| Crystal | Case | Functional | Remark | Result |
|---|---|---|---|---|
| gaseous Ti(vinyl)4 | name: tetravinyltitanium | binary-encounter-Bethe (BEB) theory on Hartree-Fock orbitals with an ωB97M-V threshold | not checked against measurements; Hartree-Fock's electronic state may differ from DFT's | maximum total electron-impact ionization cross section 23.1 Å²; electron kinetic energy at the ionisation cross-section peak (E$_{peak}$) 72 eV |
| gaseous AlH3(PMe3) | name: trihydrido(trimethylphosphine)aluminium | binary-encounter-Bethe (BEB) theory on Hartree-Fock orbitals with an ωB97M-V threshold | not checked against measurements | maximum total electron-impact ionization cross section 16.8 Å²; electron kinetic energy at the ionisation cross-section peak (E$_{peak}$) 64 eV |
| gaseous FeO(OH)2 | name: dihydroxooxoiron | binary-encounter-Bethe (BEB) theory on Hartree-Fock orbitals with an ωB97M-V threshold | not checked against measurements; its ionization threshold is unsure; Hartree-Fock's electronic state may differ from DFT's | maximum total electron-impact ionization cross section 7.44 Å²; electron kinetic energy at the ionisation cross-section peak (E$_{peak}$) 104 eV |
| gaseous TeOCl | name: chlorooxotellurium | binary-encounter-Bethe (BEB) theory on Hartree-Fock orbitals with an ωB97M-V threshold | not checked against measurements | maximum total electron-impact ionization cross section 8.54 Å²; electron kinetic energy at the ionisation cross-section peak (E$_{peak}$) 71 eV |
| gaseous PtCl2(CO) | name: carbonyldichloroplatinum | binary-encounter-Bethe (BEB) theory on Hartree-Fock orbitals with an ωB97M-V threshold | not checked against measurements; Hartree-Fock's electronic state may differ from DFT's | maximum total electron-impact ionization cross section 13.4 Å²; electron kinetic energy at the ionisation cross-section peak (E$_{peak}$) 80 eV |
| gaseous AlMe3(NMe3) | name: trimethyl(trimethylamine)aluminium | binary-encounter-Bethe (BEB) theory on Hartree-Fock orbitals with an ωB97M-V threshold | not checked against measurements | maximum total electron-impact ionization cross section 22.8 Å²; electron kinetic energy at the ionisation cross-section peak (E$_{peak}$) 72 eV |
| gaseous ReO3Cl | name: chlorotrioxorhenium | binary-encounter-Bethe (BEB) theory on Hartree-Fock orbitals with an ωB97M-V threshold | not checked against measurements; Hartree-Fock's electronic state may differ from DFT's | maximum total electron-impact ionization cross section 9.86 Å²; electron kinetic energy at the ionisation cross-section peak (E$_{peak}$) 94 eV |
| gaseous Ge(vinyl) | name: vinylgermanium | binary-encounter-Bethe (BEB) theory on Hartree-Fock orbitals with an ωB97M-V threshold | not checked against measurements | maximum total electron-impact ionization cross section 9.18 Å²; electron kinetic energy at the ionisation cross-section peak (E$_{peak}$) 58 eV |
| gaseous MoO2Cl2(SMe2) | name: dichloro(dimethyl sulfide)dioxomolybdenum | binary-encounter-Bethe (BEB) theory on Hartree-Fock orbitals with an ωB97M-V threshold | not checked against measurements; Hartree-Fock's electronic state may differ from DFT's | maximum total electron-impact ionization cross section 20.5 Å²; electron kinetic energy at the ionisation cross-section peak (E$_{peak}$) 80 eV |
| gaseous nBuSH | name: 1-butanethiol | binary-encounter-Bethe (BEB) theory on Hartree-Fock orbitals with an ωB97M-V threshold | - | maximum total electron-impact ionization cross section 14.6 Å² |
| gaseous WF6(SMe2) | name: (dimethyl sulfide)hexafluorotungsten | binary-encounter-Bethe (BEB) theory on Hartree-Fock orbitals with an ωB97M-V threshold | not checked against measurements; Hartree-Fock's electronic state may differ from DFT's | maximum total electron-impact ionization cross section 16.6 Å²; electron kinetic energy at the ionisation cross-section peak (E$_{peak}$) 104 eV |
| gaseous Co(allyl)(CO) | name: (allyl)(carbonyl)cobalt | binary-encounter-Bethe (BEB) theory on Hartree-Fock orbitals with an ωB97M-V threshold | not checked against measurements; its ionization threshold is unsure; Hartree-Fock's electronic state may differ from DFT's | maximum total electron-impact ionization cross section 12.4 Å²; electron kinetic energy at the ionisation cross-section peak (E$_{peak}$) 85 eV |